crystal, symmetry, theory, formation energy [eV per atom]
Zn3HgSe2Te2, Amm2, DFT (PBEsol), -0.41